Simulation summary

Calculations on a (101) film of Sr2Ag (about 10 Å thick, with Ba for the outermost Sr) with optB88-vdW yield an electronic density of states near the Fermi level (within about 0.2 eV) of 0.942 states/eV per atom. With PBEsol, we obtain for La$_2$In (Pnma, #62) an a of 6.920 Å, a unit cell dimension b of 5.526 Å, a unit-cell edge length c of 9.766 Å, a ρ$_{calc}$ of 6.984 g/cm3, a mean nearest-neighbor separation of 3.267 Å and a shortest interatomic distance of 3.210 Å. Calculations on Sb$_4$Se$_3$Te$_3$ (Immm, #71) with HSE06 (remark: doubtful: it includes the strain energy of another functional's geometry) yield a formation energy from the elements of 0.06 eV per atom. With PBEsol, we obtain for a neutral vacant cobalt site (Va$_{\mathrm{Co}}$) in La$_2$CoCuC (P4/mmm, #123) (30-site supercell) an average outward relaxation of the first-neighbor shell around the defect of 0.162 Å and a maximum host-atom displacement of 0.162 Å. Calculations on Sc$_5$Bi$_4$Te (I4/m, #87) with PBEsol yield an electronic density of states near the Fermi level (within about 0.4 eV) of 0.361 states/eV per atom. With r2SCAN, we obtain for Ca$_2$Ni$_6$Cu$_3$Ag (Imm2, #44) an electronic density of states near the Fermi level (within about 0.4 eV) of 0.936 states/eV per atom and a CaNi$_3$Cu$_2$–CaNi$_3$Ag$_2$ mixing energy (P6/mmm endmembers as reference) of 10.19 meV/atom. Calculations on Ta$_4$CrMo$_5$C$_4$N$_6$ (P3m1, #156) (large pair separation) with PET-OMat-S (machine-learned potential) (remark: doubtful: the cells may differ in a second way, such as a distortion that only some of them made, so their differences needn't come from the stated change) yield a pair interaction energy (negative = attractive) of 0.167 eV. With rVV10, we obtain for a sheet of Sb$_2$SSeI$_2$ (Pm, #6) (number of layers: 2) a m$_h$* (harmonic average over directions) of 1.154 m_0. Calculations on Al13Ge2P10Sb5 (P1) (middle pair) with HISS yield a calculated largest energy gap near the Fermi level of 0.865 eV and a calculated HOMO-LUMO energy gap ΔE$_{HL}$ of 0.423 eV. Calculations on Ag$_{12}$InAu$_3$ (Im$\bar{3}$m, #229) with r2SCAN yield a mean atomic volume of 17.6 Å3/atom. With HSE06, we obtain for Ce$_3$UB$_3$C$_5$ (Pmm2, #25) a calculated bandgap of 0.00 eV. Calculations on the TaRh$_2$Ni (100) surface (I4/mmm, #139) (film 5.8 angstroms in thickness) with PBEsol yield a surface energy σ of 2.78 J m-2.